| Compound | Symmetry | System | Functional | Remark | Result |
|---|---|---|---|---|---|
| Mg5BeS3Se3 | P3m1, trigonal | - | PET-MAD-S 1.6 (machine-learned potential) | without LO-TO splitting | maximum zone-center phonon frequency (no LO-TO splitting) 592 cm-1 |
| Cd5SSeTe3 | Cm | - | HSE | - | volume 31.8 A^3/atom |
| Cd5S3Te2 | Imm2 | - | PET-OMat-S (machine-learned potential) | - | wavenumber of the lowest-lying optical phonon at the Brillouin zone centre (negative if imaginary) 30.47 cm-1 |
| Co2NiGa3 | P4/mmm | - | LAK | - | DOS near EF (about ±0.2 eV) 0.384 states/eV per atom |
| Cu2CdSiSe3Te | Cm, monoclinic | - | r²SCAN | - | ΔHf -0.40 eV atom⁻¹ |
| Si5Ge3C2 | Cm, monoclinic | at 6 GPa | DFT-LDA | - | DOS near EF (about ±0.2 eV) 0.072 states/eV per atom |
| NaHg2GaS4 | C2 | - | BEEF-vdW | doubtful: it includes the strain energy of another functional's geometry | energy relative to the I-42m ordering 18.81 meV/atom |
| BaTi2O5 | C2/m | at 4 GPa | HSE | - | theoretical lowest direct bandgap 3.865 eV |